We ran DFT-HSE06 on Rh replacing In in bixbyite indium oxide (charge +1, spin 1/2, on the In site with 6 O at a mean 2.18 Å, about Ci symmetry, nucleus: Rh with 6 O at 1.99 to 2.05 Å, part of the defect and with the most spin) (remark: transition-metal guests' couplings missed their lab check; the orbital term is left out, and may be large) and found that its principal ¹⁰³Rh hyperfine value (smallest in size) is 10.7 MHz, its principal ¹⁰³Rh hyperfine value (middle in size) is 18.3 MHz, its principal ¹⁰³Rh hyperfine value (largest in size) is 90.6 MHz and its core-polarization part of the isotropic ¹⁰³Rh hyperfine coupling is 15.3 MHz.
When interstitial Rh in 4H-SiC (space group P63mc) (4H polytype, charge 0, spin 1/2, about C1 symmetry, nucleus: Rh with 4 C at 1.96 to 2.21 Å and 6 Si at 2.14 to 2.57 Å, part of the defect, 1.96 Å from the atom with the most spin) is calculated with DFT-HSE06 (remark: transition-metal guests' couplings missed their lab check; the orbital term is left out, and may be large), the principal ¹⁰³Rh hyperfine value (smallest in size) is 5.86 MHz, the principal ¹⁰³Rh hyperfine value (middle in size) is 20.3 MHz, the principal ¹⁰³Rh hyperfine value (largest in size) is 42.6 MHz and the core-polarization part of the isotropic ¹⁰³Rh hyperfine coupling is 5.50 MHz.
We ran DFT-HSE06 on Rh on Ga's site in wurtzite GaN (space group P63mc) (charge +1, spin 1/2, about C1 symmetry, nucleus: Rh with 4 N at 1.95 to 2.00 Å, part of the defect and with the most spin) (remark: transition-metal guests' couplings missed their lab check; the orbital term is left out, and may be large) and found that its principal ¹⁰³Rh hyperfine value (smallest in size) is 3.95 MHz, its principal ¹⁰³Rh hyperfine value (middle in size) is 33.9 MHz, its principal ¹⁰³Rh hyperfine value (largest in size) is 82.5 MHz and its core-polarization part of the isotropic ¹⁰³Rh hyperfine coupling is 11.4 MHz.